Simulation summary

r2SCAN+rVV10 run on a-SiC:H with 42 at.% H (modeled as Si40C44H60), reaction Si-CH3 + H2O → Si-OH + CH4 of one molecule with one Si-CH3 bond, at one 1.85 Å bond picked for a low transition state, with the attacked Si bonded to 4 C, and the leaving C to 3 H and 1 Si at angles of 105°, 111° and 116° to the bond, before the molecule comes (remark: the glass is a bond-switching model) finished: attacked-Si Bader charge = 2.78 e, Bader charge on the leaving C atom = -0.76 e
r²SCAN run on A-La2O3, point defect Ta_La (remark: the spin is unsure) finished: m_loc(Ta), q = -3, PAW-sphere projection = 0.24 μB
optB88-vdW//rev-vdW-DF2 run on the reaction CH2C(C)C* → CHC(C)C* + H* on Ru(10-15) (remark: not checked against measurements) finished: ΔE_rxn (species adsorbed separately) = 0.70 eV
r2SCAN+rVV10 run on amorphous Si3N4 with 4.3 F and 4.3 NH per nm², O atom (in OH; bonded to H, and to Si of the surface; accepting an H bond from N) of reacted H2O (split into OH (on Si) and H (on N)), coverage 0.86 × 10¹⁴ cm⁻² (remark: one small patch, and a learned potential made the glass; the surface is metastable, as it has a lower form; other products may be lower) finished: bond length d(O-H) = 0.96 Å, d(O–Si_surf) = 1.63 Å, H···A hydrogen-bond length (accepted from N) = 2.04 Å, vertical position with respect to the top non-H surface atom prior to adsorption = 0.0 Å
transition-state theory on HSE06-D3(BJ)//r2SCAN+rVV10 run on H-covered Si(001)-2×1 with unrebonded SB steps, reaction SiHCl3(g) + H* → SiHCl2* + HCl(g) (exchange with a surface group; the two bonds swap partners) at a surface Si atom at a step's edge, 4.73 nm² cell (remark: not checked against measurements) finished: log10(rate/s⁻¹) per free site from the gas at 1 Torr, 400 °C = -12.5, log10(rate/s⁻¹) per free site from the gas at 1 Torr, 600 °C = -9.1, log10(rate/s⁻¹) per free site from the gas at 1 Torr, 800 °C = -7.0, log10(rate/s⁻¹) per free site from the gas at 1 Torr, 1000 °C = -5.4, log10 of the rate coefficient in s⁻¹ for crossing the barrier out of the adsorbed state at 400 °C = -4.4, log10 of the rate coefficient in s⁻¹ for crossing the barrier out of the adsorbed state at 600 °C = -0.5
transition-state theory on r2SCAN+rVV10 (no better than guessing on published processes) run on bare TiN(100) versus amorphous SiO2 with 4.1 OH per nm², initial uptake of MoOCl4 after the inhibitor butylphosphonic acid (100 Pa; a full layer wherever it stays), precursor at 10 Pa (remark: this method missed its lab check on sticking probabilities; first steps on ideal surfaces, not a film's selectivity; one patch of a glass that a learned potential made; the limits are for a further step that takes 1 s or no time; the slab has a lower form; this approach missed its lab check on selectivity; uptake on SiO2 is rough; uptake on TiN(100) is rough) finished: lower end of the estimated range of log10 of the TiN(100) versus SiO2 uptake-rate ratio at 250 °C = -44.1, upper estimate of the log10 relative uptake rate, TiN (100) versus SiO2, at 250 °C = 6.7
rev-vdW-DF2 run on CCH2CH2CCCH2CHC on the (211) surface of iridium (remark: this method missed its lab check) finished: ΔE_form (ref. CH4(g) and H2(g)) = 6.05 eV
HSE run on 4H-SiC (P63mc), O on C's site next to O on C's site, 4H polytype, charge +1, spin 1/2, on the hexagonal site of C and the hexagonal site of C, about C1 symmetry, nucleus: C with 4 Si at 1.85 to 1.90 Å, 4.93 Å from the atom with the most spin (remark: this charge is never the stable one) finished: ¹³C hyperfine tensor eigenvalue with the smallest absolute value = 18.7 MHz, ¹³C hyperfine tensor eigenvalue with the second-largest absolute value = 19.0 MHz, principal ¹³C hyperfine coupling constant of largest magnitude = 21.9 MHz, part of the ¹³C hyperfine constant a_iso due to core-electron spin polarization = -0.42 MHz
HSE06 (relaxed in HSE06) run on substitutional fluorine impurity (F_O) in amorphous In-Ga-Zn-O of composition In:Ga:Zn = 10:1:1, O site, original bond lengths 2.03 Å (Zn) and 2.13, 2.16, 2.37 Å (In) (remark: a learned potential made the glass; not checked against measurements; one site in one model) finished: (+/-) CTL below the CBM = -0.64 eV
r2SCAN with semicore states run on amorphous In-Ga-Zn oxide (In:Ga:Zn = 1:3:2), O atom (bonded to 1 Ga and 3 Zn at 1.84 to 2.10 Å), defect-free, quenched sample 4 (remark: such values missed their lab check; a learned potential made the glass) finished: ¹⁷O C_Q = -1.75 MHz
CCSD(T)//ωB97X-D3(BJ) run on gaseous TaOF, name: fluorooxotantalum (remark: not checked against measurements; lacks the spin-orbit correction) finished: anion vertical electron detachment energy (VEDE) = 1.76 eV
LAK + Boltzmann transport with a constant relaxation time run on Hf4Al3 (P6/mmm), crystal structure from r2SCAN (remark: the same calculation in r2SCAN missed its lab check on Hall coefficients for a constant mean free path; the mean Hall coefficient's sign depends on the scattering that is assumed; so anisotropic that a polycrystal's value can lie far from the mean) finished: ordinary low-field Hall coefficient RH for B ∥ a at 295 K (negative for electrons) = 5.34 ×10⁻¹⁰ m³/C, initial slope dρ_H/dB of the ordinary Hall resistivity at 295 K for B ∥ c (negative if electron-like) = -22.2 ×10⁻¹⁰ m³/C, direction-averaged initial slope dρ_H/dB of the ordinary Hall resistivity at 295 K (negative if electron-like) = -3.82 ×10⁻¹⁰ m³/C
scalar-relativistic r2SCAN run on isolated system of one neutral zirconium atom and one neutral iodine atom, lowest-energy spin-unrestricted solution found finished: ⟨S²⟩ value at R = 2.4 Å = 3.76
LAK on r2SCAN geometries run on amorphous InGaZnO4 cooled from the melt at 270 K/ps, Zn atom (bonded to 4 O; 2.52 Å from the defect) at interstitial H (charge -1; as H on metal; nearest metals Zn at 1.7 Å, Zn at 1.7 Å, Zn at 2.4 Å, Zn at 2.5 Å and Zn at 3.0 Å) (remark: such values missed their lab check; a learned potential made the glass; usually not the lowest form at this charge) finished: ⁶⁷Zn quadrupolar coupling constant C_Q = 18.6 MHz
r2SCAN-D4//PBE0-D3(BJ) run on gas-phase reaction AlMe2(OSiH3) → AlMe(OSiH3) + Me (remark: not checked against measurements) finished: bond strength as the dissociation enthalpy at T = 298 K = 320.5 kJ/mol
ωB97M-V//ωB97X-D3(BJ) run on gas-phase dissociation EtCHO⁺ → CH3CH2CO⁺ + H, parent molecule: propanal (remark: not checked against measurements) finished: ΔE of dissociation at 0 K = 0.65 eV